a-HfO$_2$ (6.7 OH/nm²), reaction O-H* + Hf(NMe2)4 → O-Hf(NMe2)3* + HNMe2 (Hf(NMe2)4 = tetrakis(dimethylamido)hafnium) at a full inhibitor layer of imidazole (bound by imidazole + OH* → C3H3N2* + H2O; 3.3 per nm²), 1.19 nm² supercell by r²SCAN+rVV10 (remark: one patch of a glass that a learned potential made) → Bader charge of the reacting O atom at the transition state -1.33 e, Bader charge of the reacting H atom at the transition state 0.59 e, Bader charge of the reacting Hf atom at the transition state 2.40 e, Bader charge of the reacting N atom at the transition state -1.22 e
Al$_2$O$_3$ (amorphous, bare surface), reaction HfCl4 → HfCl3* + Cl* at a full inhibitor layer of aniline (bound by aniline → C6H6N* + H*; 2.7 per nm²), less one molecule per cell,, 1.11 nm² supercell by r²SCAN+rVV10 (remark: one patch of a glass that a learned potential made) → Bader charge of the reacting O atom at the transition state -1.56 e, Bader charge of the reacting Al atom at the transition state 2.58 e, Bader charge of the reacting Hf atom at the transition state 2.48 e, Bader charge of the reacting Cl atom at the transition state -0.84 e
Mo native oxide, modeled as a-MoO$_3$ with 4.1 OH/nm², reaction O-[C4H12NSi]* + MoO2Cl2 → O-MoO2Cl* + [C4H12NSi]Cl at a full inhibitor layer of bis(dimethylamino)dimethylsilane (bound by SiMe2(NMe2)2 + H* → SiC4H12N* + C2H7N; 2.0 per nm²), less one molecule per cell,, 1.46 nm² supercell by r²SCAN+rVV10 (remark: one patch of a glass that a learned potential made) → Bader charge of the reacting O atom at the transition state -1.22 e, Bader charge of the reacting Si atom at the transition state 2.97 e, Bader charge of the reacting Mo atom at the transition state 2.55 e, Bader charge of the reacting Cl atom at the transition state -0.69 e
amorphous SiO2 with 4.1 OH per nm², reaction O-H* + HfCl4 → O-HfCl3* + HCl at a full inhibitor layer of benzoic acid (bound by PhCOOH + OH* → C7H5O2* + H2O; 3.4 per nm²), 1.45 nm² cell by r²SCAN+rVV10 (remark: one patch of a glass that a learned potential made; the slab has a lower form) → Bader charge of the reacting O atom at the transition state -1.50 e, Bader charge of the reacting H atom at the transition state 0.41 e, Bader charge of the reacting Hf atom at the transition state 2.52 e, Bader charge of the reacting Cl atom at the transition state -0.40 e
OH-terminated wurtzite ZnO(0001) with a bridging hydroxyl density of 5.6 nm⁻², reaction Ru(tmm)(CO)3 → RuC7H6O3* (in which the surface's O-H bond parts; Ru(tmm)(CO)3 = tricarbonyl(trimethylenemethane)ruthenium) at a full inhibitor layer of (dimethylamino)trimethylsilane (bound by SiMe3(NMe2) + H* → SiC3H9* + C2H7N; 2.8 per nm²), less one molecule per cell,, 1.44 nm² supercell by r²SCAN+rVV10 (remark: the polar slab has an unscreened field) → Bader charge of the reacting O atom at the transition state -1.20 e, Bader charge of the reacting H atom at the transition state 0.42 e, Bader charge of the reacting C atom at the transition state 1.36 e
TiN(111) with θ(O) = 1 at the next N sites and θ(H) = 1/3 on top of the O, reaction Ru(C6H6)(chd) → Ru(C6H6)* + chd (Ru(C6H6)(chd) = (benzene)(1,3-cyclohexadiene)ruthenium), 0.93 nm² supercell by r²SCAN+rVV10 (remark: crowded by its periodic images; its electronic state is in doubt) → Bader charge of the reacting O atom at the transition state -1.29 e, Bader charge of the reacting Ru atom at the transition state 0.68 e
hydroxylated rutile SnO$_2$(110) carrying 4.7 terminal OH per nm² and 4.7 bridging OH per nm², reaction Mo(CO)6 → Mo(CO)5* + CO, 1.29 nm² supercell by r²SCAN+rVV10 (remark: sensitive to the slab's thickness) → Bader charge of the reacting O atom at the transition state -1.26 e, Bader charge of the reacting Mo atom at the transition state 1.47 e, Bader charge of the reacting C atom at the transition state 1.11 e
model Ru native oxide: disordered RuO$_2$ overlayer on Ru(0001), 3.8 OH per nm², reaction Ru(chd)(CO)3 → Ru(chd)(CO)2* + CO (Ru(chd)(CO)3 = tricarbonyl(1,3-cyclohexadiene)ruthenium), 1.57 nm² supercell by r²SCAN+rVV10 (remark: a structure isn't fully relaxed; one patch of a glass that a learned potential made; other bonds change too) → Bader charge of the reacting O atom at the transition state -0.86 e, Bader charge of the reacting Ru atom at the transition state 0.92 e, Bader charge of the reacting C atom at the transition state 1.19 e